r2SCAN meta-GGA run on NbO(AsO4) (P4/n) finished: magnetic moment = 0.00 Bohr magnetons per atom
r²SCAN+rVV10 run on Bi2SbTe5 (P4/mmm) finished: magnetic moment = 0.00 Bohr magnetons per atom
GGA-PBEsol run on Mo2CrSi2 (P4/mbm) finished: magnetic moment = 0.00 Bohr magnetons per atom
r2SCAN meta-GGA run on TmHf3O3N3 (I213) (remark: 4f moments left out) finished: magnetic moment = 0.00 Bohr magnetons per atom
r²SCAN+rVV10 run on CaLaCuMnO6 (Pc) finished: magnetic moment = 0.00 Bohr magnetons per atom
r2SCAN meta-GGA run on FeCuGe (Pbcm) finished: magnetic moment = 0.00 Bohr magnetons per atom
r2SCAN meta-GGA run on NbIn5Al (P-1) finished: magnetic moment = 0.00 Bohr magnetons per atom
r²SCAN+rVV10 run on SnMoN (P4/nmm) (remark: the magnetic order is undecided) finished: magnetic moment = 0.44 Bohr magnetons per atom